DFT results

When the (1 1 0) surface of Ir3Pt (space group P4/mmm, no. 123) (t_film = 3.8 Å) is calculated with HSE06 hybrid DFT, the calculated band-gap energy is 0.00 eV. When LiTaIrAl (space group F-43m, no. 216) is calculated with HSE06 hybrid DFT, the calculated band-gap energy is 1.06 eV. When the (11-20) surface of Mg2Pb3S3Se2 (space group R-3m) (8.0 Å film) is calculated with HSE06 hybrid DFT, the calculated band-gap energy is 2.56 eV. When the (0 0 1) surface of arsenopyrite-type FeAsTe (t_film = 11.2 Å) is calculated with EV93, the calculated band-gap energy is 0.00 eV. When RhCu5 (space group R32, no. 155) is calculated with r²SCAN+SOC, the calculated band-gap energy is 0.00 eV. We ran HSE06 hybrid DFT on the (1 0 1) surface of Zr4CuGa (space group P4/mcc, no. 124) (t_film = 8.1 Å) and found that its calculated band-gap energy is 0.00 eV. We ran HSEsol+SOC on the (1 1 0) surface of LaTa2Ru3 (space group P4/mmm, no. 123) (t_film = 4.4 Å) and found that its calculated band-gap energy is 0.00 eV. When Zr2Ag3 (space group P4/nmm, no. 129) is calculated with r2SCAN meta-GGA, the calculated band-gap energy is 0.00 eV. When the (11-20) surface of ordered Mg0.4Cd0.6Se0.2Te0.8 (space group R3m, no. 160) (t_film = 6.8 Å) is calculated with HSE12, the calculated band-gap energy is 2.78 eV. When the (0 1 0) surface of CuGe2As3 (space group Imm2, no. 44) (t_film = 11.8 Å) is calculated with HSE06 hybrid DFT, the calculated band-gap energy is 0.00 eV. We ran HSE06 hybrid DFT on Cs2PdTe2 (space group Immm, no. 71) and found that its calculated band-gap energy is 1.30 eV. When the (0 1 0) surface of BaLaCuS3 (space group P2_1/m, no. 11) (t_film = 6.1 Å) is calculated with AM05, the calculated band-gap energy is 1.06 eV. We ran PBEsol+DMFT on a (0001) film of CoPd (about 8 Å thick ({111} on the underlying cubic axes), with Pt for the outermost Pd) and found that its calculated band-gap energy is 0.00 eV. When the (1 1 0) surface of ordered MgZr0.5Ti0.5 (space group P4mm, no. 99) (t_film = 6.3 Å) is calculated with WC, the calculated band-gap energy is 0.00 eV. When Al2S2Se (space group I41md) is calculated with DD-RSH-CAM, the calculated band-gap energy is 4.51 eV. When Rb2Cu2Mn2Te3S (space group C2) is calculated with HSE06 hybrid DFT (remark: not the ground state), the calculated band-gap energy is 1.83 eV.